Calculated properties

| Compound | Space group | System | Theory | Remark | Result |
|---|---|---|---|---|---|
| InAl$_{3}$P$_{4}$ | P-43m, No. 215 | Pd at an interstitial site (Pd$_{\mathrm{i}}$), chemically ordered alloy | r²SCAN with HSE06 band edges | a lower state may be missing | zero phonon line (electron capture at charge +1) 2.11 eV; relaxation energy (electron capture at charge +1) 0.21 eV; mean phonon energy (electron capture at charge +1) 34 meV; lower bound on the Huang Rhys factor (electron capture at charge +1) 6.2; classical barrier to nonradiative capture (electron capture at charge +1) 4.40 eV; emission width at 300 K (electron capture at charge +1) 0.26 eV |
| bare (-111) surface of monoclinic HfO$_{2}$ | - | N atom (in C8H24N4Ta; bonded to 2 C and Ta; N-C 1.46 Å, N-Ta 1.99 Å) of the adsorbed product of the step Ta(NMe2)5 → Ta(NMe2)4* + NMe2*, θ = 0.76 nm⁻² | r²SCAN ΔSCF on r²SCAN+rVV10 geometries | its lab check passed, but had no case like this; the product may have lower forms | core-level N 1s binding energy (from the vacuum level of the adsorbate-free surface, calibrated to one measured line) 403.80 eV |
| polar orthorhombic (Pca21) HfO2 with Mg on 6.25% of the cation sites and W on 6.25% of the cation sites | - | stress-free, one quasi-random Hf28Mg2W2O64 cell, uniform polarization reversal with the polar and spacer layers swapping roles | DFT (LDA) | the same calculation in r2SCAN+rVV10 missed its lab check; real films switch at far lower fields | intrinsic coercive field from the path's steepest slope (forward) 17.7 MV/cm; intrinsic coercive field from the path's steepest slope (backward) 16.6 MV/cm |
| CH$_{3}$-functionalized amorphous SiO$_{2}$ (4.1 Si-CH$_{3}$ per nm²) | - | one impact of a neutral 15 eV Ar atom, incident along the normal, on a line that passes 0.98 Å from H 1.2 Å above the top and 1.54 Å from H 1.4 Å above the top, slab at 0 K, at the moment of the greatest force on the projectile | r²SCAN+rVV10 on r²SCAN geometries | not checked against measurements; one trajectory, not a mean; a learned potential made the glass | potential energy (relative to the slab at rest and the projectile far away) 5.32 eV |
| vacancy-compensated Ba-doped Pca2₁ Hf$_{0.75}$Zr$_{0.25}$O$_{2}$, Ba on 3.12% of cation sites and vacancies on 1.56% of O sites | - | stress-free, one SQS (Hf$_{23}$Zr$_{8}$BaO$_{63}$), homogeneous switching, polar layers become spacers and spacers become polar | DFT (r2SCAN) | not checked against measurements | energy of the reversed state relative to the start, with the dopants left in place 25.7 meV per formula unit; spontaneous polarization (half the charge switched along c) 46.8 μC/cm² |
| 4H-SiC(0001), otherwise H-terminated | - | reaction H(g) + CH3* → CH2* + H2(g) (abstraction by a radical) at a surface Si atom, neighbouring Si capped by H, 0.98 nm² simulation cell | RPBE//r²SCAN+rVV10 | r2SCAN+rVV10 missed its lab check on barriers | activation barrier (from the adsorbed state) 0.28 eV; transition-state energy (relative to the separated reactants) 0.37 eV; reverse barrier (from the adsorbed products) 0.59 eV; overall barrier (largest rise from any state to a later one, desorption included) 0.37 eV |
| CH$_{2}$ adsorbed on the (0001) surface of ruthenium precovered with 1.3 cod per nm² | - | 1.59 nm² cell, cod: 1,5-cyclooctadiene | r²SCAN+rVV10//rev-vdW-DF2 | the same calculation in rev-vdW-DF2 missed its lab check on clean surfaces; the clean surface's cell may differ in width | change in adsorption energy from the clean surface (positive if weaker) 0.09 eV |
| ZrCp(NMe2)3 adsorbed on hydroxylated monoclinic ZrO2(-111), with 4.5 bridging OH per nm² | - | molecular adsorption, coverage 0.75 nm⁻² | r²SCAN+rVV10 | partly dissociated, with a bond stretched by over 18%; a bond of the surface opens | largest change in Zr-C bond length on adsorption 1.508 Å; largest change in Zr-N bond length on adsorption 0.178 Å; largest change in C-N bond length on adsorption 0.036 Å |
| polar orthorhombic ZrO$_{2}$ (space group Pca2_1) with 6.25% of the cations replaced by Y and 6.25% by Nb | - | (001) film under +2% biaxial strain, one quasirandom Zr$_{28}$Y$_{2}$Nb$_{2}$O$_{64}$ supercell, lowest of the unconstrained polarization-reversal paths found, 32 f.u. reversed | HSE06 on r²SCAN+rVV10 geometries | - | calculated band gap (at the transition state) 4.81 eV |
| aniline adsorbed on hydroxylated α-Al2O3(1-102), with 4.1 terminal OH and 4.1 bridging OH per nm² | - | coverage 0.82 per nm², intact | HSE06-D3//r²SCAN+rVV10 | not checked against measurements | adsorption energy (negative if bound) -2.13 eV |
| NO adsorbed on Si(100)-(2×1) with one NH$_{2}$ and one H per dimer, all NH$_{2}$ on the same side of the row | - | molecular adsorption, coverage 0.85 nm⁻² | r²SCAN+rVV10 | at best metastable, as a reacted form is lower in r2SCAN+rVV10 | deformation energy of the surface 0.01 eV; deformation energy of the adsorbate 0.00 eV; interaction energy of the deformed adsorbate and surface -0.23 eV; nonlocal dispersion term of the adsorption energy -0.08 eV; zero-point energy change on adsorption 0.02 eV; highest harmonic wavenumber of the adsorbate 1861 cm-1 |
| clean copper (110) surface | - | ordered monolayer of the phosphonic acid C12H27O3P (R-PO(OH)2 → RPO3H* + ½ H2, R = dodecyl), surface density 3.72 molecules per nm², 1 in each cell | BEEF-vdW on rev-vdW-DF2 geometries | not checked against measurements | work function of the uncoated surface 4.66 eV |
| transition state for the gas-phase protolysis reaction RhF$_{6}$ + H$_{2}$O$_{2}$ → Rh(OOH)F$_{5}$ + HF | - | quartet spin surface | ωB97X-D3(BJ) | - | H-F distance (forming bond) 0.94 Å; H-F Mayer bond order (forming bond) 0.93 |
| hexagonal gallium nitride | - | Si–Cd complex (Si$_{\mathrm{Ga}}$–Cd$_{\mathrm{Ga}}$), q = +1, S = 1/2, approximately C1 symmetry | PBEsol on HSE06 geometries | - | net spin on all the Cd atoms 0.04 electrons; net spin on all the Ga atoms 0.00 electrons; net spin on all the N atoms 0.96 electrons; net spin on all the Si atoms 0.00 electrons |
| Si$_{0.5}$Ge$_{0.5}$(100)-(2×1) surface, each dimer atom capped by one Cl | - | etch step (*Ge)2SiCl2 + Cl(g) → (*Ge)SiCl3 + *Ge• (Cl• breaking the Si-Ge back bond, from the Si side; once the site has reacted with 1 Cl2), one Si at the site coordinated before the step to Cl at 2.03 and 2.09 Å and Ge at 2.37 and 2.43 Å, 1.22 nm² simulation cell | HSE06-D3(BJ)//r²SCAN+rVV10 | this method missed its lab check on barriers; a higher saddle may lie on the way; includes the strain of a crowded layer; one random arrangement of the alloy; semilocal DFT tends to lower or remove radicals' barriers; the path was followed in a higher electronic state; the saddle covers only a later part of the step; the saddle covers only part of the step; the saddle may be that of another motion | reverse barrier 2.39 eV |
| c-boron nitride | - | Co on the B site (Co$_{\mathrm{B}}$), charge 0, spin 1, about Cs symmetry, nucleus: N with 3 B at 1.51 to 1.55 Å and 1 Co at 1.78 Å, 1.78 Å from the atom with the most spin, mean of 2 alike | DD-PBE0 on HSE06 geometries | - | isotropic ¹⁴N hyperfine coupling a 2.92 MHz; axial ¹⁴N hyperfine coupling b (A∥ = a + 2b) 2.19 MHz; quadrupole coupling eQVzz/h of ¹⁴N -0.93 MHz; net spin on the atom (in its Voronoi cell) 0.064 electrons |
| ruthenium dioxide | P4$_{2}$/mnm, No. 136 | cleavage along the (101) plane, rutile phase, oxygen termination on both faces, cut through a 0.99 Å interlayer gap | DFT (r2SCAN) | not checked against measurements; alternating moments, which are left out, would lower it | rigid work of separation (both faces together, unrelaxed) 3.87 J/m²; peak traction (in rigid separation) 38.3 GPa; opening at the peak traction 0.37 Å; rigid work of separation per broken bond 1.47 eV |
| amorphous InGaZnO$_{4}$ surface with 6.9 OH groups per nm² | - | band of the Mo-Cl stretch of Cl bonded to Mo (mixed with the In-O stretch of OH bonded to Ga and In; one mode per cell) at the reacting site before the step O-H* + O-MoO2Cl* → (O)2MoO2* + HCl (earlier: MoO2Cl2 binds at O-H and loses Cl as HCl), 1.2 nm² per periodic cell | rev-vdW-DF2 | not checked against measurements; one small patch, and a learned potential made the glass; less sure, as it couples to atoms that were held | infrared intensity (per cell, field normal to the surface) 2.7 km/mol |
| hydroxylated anatase TiO$_{2}$(001) at a terminal OH coverage of 4.7 nm⁻² | - | C atom (in C8H19O3Ti; bonded to O and 3 C; one of 2 alike) of the adsorbed product of the step O-Ti(OtBu)3* + H2O → O-Ti(OH)(OtBu)2* + tBuOH (earlier: Ti(OtBu)4 binds at O-H and loses OtBu as tBuOH), θ = 0.78 nm⁻² | r²SCAN on r²SCAN+rVV10 geometries | the real surface's full reconstruction is left out; the product may have lower forms | Bader charge of C (ground state) 0.52 e; Bader charge of C (with the core hole, counting its charge) -0.54 e; adsorbate's gain of Bader electrons with the core hole (which overstates the charge transfer) 0.16 |
| F-decorated O vacancy close to the interface of Si$_{4}$O$_{5}$N$_{2}$ on Si(001) | - | 1.5 Å from interface 1 on the amorphous Si$_{4}$O$_{5}$N$_{2}$ side | HISS | one site in one model; not checked against measurements | binding energy (positive if bound) relative to a free F atom (Fermi level at the VBM of Si) 5.21 eV; binding energy (positive if bound) relative to a free F atom (Fermi level at mid-gap of Si) 4.51 eV |
| amorphous indium-gallium oxide (3:1 In:Ga) | - | O atom (bonded to 1 In and 2 Ga at 1.85 to 2.18 Å), non-defective cell, melt-quench realization 7 | DFT (r2SCAN) | such values missed their lab check; a learned potential made the glass | quadrupole coupling C_Q of ¹⁷O -5.17 MHz; field-gradient asymmetry η 0.63 |
| aqueous-phase Si–Si bond scission by water (aided by NH$_{3}$) in the SiH$_{2}$F-SiH$_{3}$ cluster model of Si | - | 3 extra explicit H2O, [etchant] = 1 M, associative pathway | ωB97M-V/C-PCM//B3LYP-D4 | this method missed its lab check | Gibbs energy barrier at 25 °C (largest rise from the reactants or any minimum reached first) 43.8 kJ/mol; log10 of the Eyring rate per bond in s⁻¹ (25 °C, 1 mol/L of etchant) 5.1 |
| bare wurtzite ZnO(10-10) | - | reaction SiCl3* → SiCl2* + Cl* (further dissociation; following Si2Cl6 → SiCl3* + SiCl3*; the grafted Si is bonded to one O of the surface; SiCl3 = trichlorosilyl), 1.34 nm² cell | transition-state theory on HSE06-D3(BJ)//r²SCAN+rVV10 | not checked against measurements | log10 of the rate constant of crossing the barrier in s⁻¹ (100 °C) 6.4; log10 of the rate constant of crossing the barrier in s⁻¹ (200 °C) 7.7; log10 of the rate constant of crossing the barrier in s⁻¹ (300 °C) 8.5; log10 of the rate constant of crossing the barrier in s⁻¹ (400 °C) 9.1 |
| amorphous In-Ga-Zn oxide (In:Ga:Zn = 2:1:3) | - | O atom (bonded to 3 In and 1 Zn; 2.87 Å from the defect) at an O vacancy (charge 0; the missing O was bonded to 3 In and 1 Zn; nearest metals In at 1.7 Å, Zn at 1.9 Å, In at 2.5 Å, In at 2.6 Å and In at 3.2 Å) | HSE06 on r²SCAN geometries | such values missed their lab check; a learned potential made the glass; includes a lasting rearrangement of the glass; the sign means little, as η is near 1 | quadrupole coupling C_Q of ¹⁷O -2.57 MHz |
| MoO$_{2}$(NH$_{2}$)Br + NH$_{3}$ → MoO$_{2}$(NH$_{2}$)$_{2}$ + HBr (gas-phase protonolysis) | - | - | CCSD(T)//ωB97X-D3(BJ) | the same calculation in ωB97M-V missed its lab check on activation energies; the saddle lies below the separated products; its basis overbinds saddles with such heavy atoms, so the barrier is probably too low | activation enthalpy at 298 K (from separated reactants, singlet path) 58.5 kJ/mol |
| clean molybdenum (110) surface | - | ordered monolayer of the amine C6H7N (R-NH2 → RNH2*, R = phenyl) | r²SCAN+rVV10 on rev-vdW-DF2 geometries | not checked against measurements; a small difference, which magnifies errors; at one density or more, a ring has leant over, and binds through its carbons | reaction energy per added molecule (on going from 3.58 to 4.09 per nm², negative if favourable) 0.3 eV |
| amorphous In-Zn oxide (In:Zn = 2:1) | - | In atom (bonded to 5 O at 2.04 to 2.17 Å) (the lower in coupling of 2 such), defect-free, quenched sample 6 | DFT (r2SCAN) | such values missed their lab check, which had only other elements; a learned potential made the glass | quadrupole coupling C_Q of ¹¹⁵In -193 MHz; field-gradient asymmetry η 0.81 |
| [Ce(C$_{3}$H$_{2}$O$_{4}$)$_{3}$(H$_{2}$O)$_{2}$]³⁻(aq) | - | distorted square antiprismatic, doublet, ligand bound by 6 carboxyl O; ligand, in any protonation state: malonate | ωB97M-V/SMD//B3LYP-D4 with no outer waters | - | HOMO energy -8.124 eV; LUMO energy (may be a diffuse state) 0.678 eV; continuum solvation energy -1402.5 kJ/mol; dipole moment (about the center of mass) 8.31 D |
| RuAl(110) at a terrace F density of 1.0 per nm² | - | etch step *Ru + *F → RuF(g) (the Ru is an adatom, and takes F from the terrace), 1.00 nm² slab cell | r²SCAN+rVV10 | r2SCAN+rVV10's magnetism here may be an artefact; the open-shell product is less sure | zero-point correction to the reaction energy (to the separated products) -0.04 eV |
| splitting of CH$_{2}$CH* into CH$_{2}$* + CH* on the mixed cobalt/silicon-terminated CoSi$_{2}$(110) surface | - | - | r²SCAN+rVV10//rev-vdW-DF2 | not checked against measurements | reaction energy (each species adsorbed separately) -0.27 eV |
| the reaction CHCHCCHCH* + O* → CHCHCCHC* + OH* on Ir(100) | - | - | r²SCAN+rVV10//rev-vdW-DF2 | not checked against measurements | reaction energy (each species adsorbed separately) 0.36 eV |
| dissociation of adsorbed ScCl$_{3}$ into adsorbed ScCl$_{2}$ and Cl on CH$_{3}$-precovered Al/Sc-terminated Al$_{3}$Sc(111) (8.6 CH$_{3}$/nm²) | - | slab cell with a surface area of 1.16 nm² | r²SCAN+rVV10//rev-vdW-DF2 | the same calculation in rev-vdW-DF2 missed its lab check on clean surfaces' barriers; the layer rearranges into a higher form than its reference, and a lower one may exist; only an estimate, as no saddle converged | activation barrier from the adsorbed reactant 1.62 eV |